Calculated properties

DyBiV2O8 (space group I-4m2) was studied in r2SCAN+SOC (remark: doubtful: it includes the strain energy of another functional's geometry), where its enthalpy of mixing ΔH_mix from the I41/amd end members DyVO4 and BiVO4 equals 3.988 meV atom⁻¹.